DFT results

At the r2SCAN on HSE06 geometries level, the Zr(Hf)-Sc(Hf) associate in hafnium(IV) oxide (#29) (charge 0, spin 1/2, about C1 symmetry, nucleus: O with 1 Zr at 2.02 Å, 1 Hf at 2.10 Å and 1 Sc at 2.16 Å, 2.69 Å from the atom with the most spin) (remark: the electron may be partly the host's own) shows a ¹⁷O NQCC of -0.73 MHz and a spin density integrated over the atom's Voronoi cell of 0.055 electrons. According to r2SCAN on HSE06 geometries, C on Al's site next to Ca on Al's site in α-Al2O3 (R-3c) (charge +1, spin 1/2, about C1 symmetry, nucleus: O with 3 Al at 1.78 to 1.94 Å, 2.2 Å from the atom with the most spin) (remark: a lower, rearranged state exists) has a ¹⁷O NQCC of 5.74 MHz and a spin density integrated over the atom's Voronoi cell of 0.253 electrons.